[DFT (r2SCAN)] monoclinic In3Te2S2 (C2/m), fixed Y3Te2S2 cell: electronic DOS in a window of about ±0.2 eV centered on the Fermi energy = 0.234 states/eV per atom
[DFT (r2SCAN)] Zr2AgNi3In2 (P-4m2), +1.5% uniaxial strain along [001]: electronic DOS in a window of about ±0.2 eV centered on the Fermi energy = 0.635 states/eV per atom, energy difference ΔE with respect to the unstrained lattice = 0.652 meV atom⁻¹, uniaxial stress (tension positive) = 0.943 GPa
[vdW-DF-C09] EuGe2-type barium silicide: electronic DOS in a window of about ±0.2 eV centered on the Fermi energy = 0.330 states/eV per atom, mean Fermi velocity ⟨v_F⟩ = 5.851 10⁵ m/s
[DFT (PBEsol)] Mo2Al2C (P63/mmc): electronic DOS in a window of about ±0.2 eV centered on the Fermi energy = 0.389 states/eV per atom
[r2SCAN+D3(BJ)-ATM] tetragonal Lu4CGa2 (I4/mmm): electronic DOS in a window of about ±0.2 eV centered on the Fermi energy = 0.291 states/eV per atom
[DFT (r2SCAN)] orthorhombic V-Co compound V5Co (Cmmm), (001) plane strained biaxially by +1.5%: electronic DOS in a window of about ±0.2 eV centered on the Fermi energy = 0.874 states/eV per atom, energy difference ΔE with respect to the unstrained lattice = 3.916 meV atom⁻¹, average in-plane stress (tensile positive) = 3.289 GPa
[DFT (PBEsol)] tetragonal Hf-Fe-Ir compound Hf4Fe3Ir (P4/mmm): electronic DOS in a window of about ±0.2 eV centered on the Fermi energy = 0.596 states/eV per atom, Hill-averaged shear modulus G_H = 62.72 GPa, E_VRH = 169.7 GPa, elastic stiffness c11 = 260.6 GPa, elastic stiffness c12 = 154.5 GPa, elastic stiffness c13 = 156.5 GPa
[BLYP] Pd4Cu3Sn2 (C2/m), -1% biaxial strain in the (100) plane: electronic DOS in a window of about ±0.2 eV centered on the Fermi energy = 0.280 states/eV per atom
[DFT (PBEsol)] Nb4Zn (Fmmm): electronic DOS in a window of about ±0.2 eV centered on the Fermi energy = 0.915 states/eV per atom
[DFT (PBEsol)] tetragonal CeNiSi (cerium nickel silicide) (I41md): electronic DOS in a window of about ±0.2 eV centered on the Fermi energy = 1.481 states/eV per atom, Hill-averaged shear modulus G_H = 28.22 GPa, E_VRH = 78.31 GPa, elastic stiffness c11 = 137.6 GPa, elastic stiffness c12 = 99.21 GPa, elastic stiffness c13 = 101.4 GPa
[N12-SX] trigonal Ge3S2Te4 (P3m1), pressurized to 2 GPa: electronic DOS in a window of about ±0.2 eV centered on the Fermi energy = 0.469 states/eV per atom
[hybrid DFT (HSE06)] cubic MgLa3O (magnesium lanthanum oxide) (Pm-3m): electronic DOS in a window of about ±0.2 eV centered on the Fermi energy = 0.549 states/eV per atom
[vdW-DF3-opt2] Ag2TcF6 (P-3m1) (remark: doubtful: the average over energy may be far from the value at the Fermi level itself, and can even change the other way): electronic DOS in a window of about ±0.2 eV centered on the Fermi energy = 1.611 states/eV per atom
[DFT (r2SCAN)] hexagonal Lu-Ni compound LuNi5 (P6/mmm): electronic DOS in a window of about ±0.2 eV centered on the Fermi energy = 0.749 states/eV per atom, near-E_F spin polarization = -54.21 %, largest atomic spin magnetic moment = 0.477 Bohr magnetons
[r2SCAN+rVV10+SOC] monoclinic Al4Pd2CaSrSi2 (C2), (100) plane strained biaxially by +2.4%: electronic DOS in a window of about ±0.2 eV centered on the Fermi energy = 0.262 states/eV per atom
[AM05] cubic Yb-Pt compound YbPt (Pm-3m), (111) plane strained biaxially by +1.2% (remark: doubtful: the average over energy may be far from the value at the Fermi level itself, and can even change the other way): electronic DOS in a window of about ±0.2 eV centered on the Fermi energy = 9.894 states/eV per atom